DFT results

| Formula | Space group | Functional | Remark | Pb2SeTe–Sn2SeTe mixing energy (I41/amd endmembers as reference) [meV atom⁻¹] |
|---|---|---|---|---|
| SnPbSeTe | I-4m2 | r2SCAN meta-GGA | doubtful: the cell and its end members may not have kept one structure | 6.628 |